Crystal & System & Functional & Electron effective mass m* [m0] \\
\hline
ScSb3Se4Te2 & 2D sheet & LAK & 0.23 \\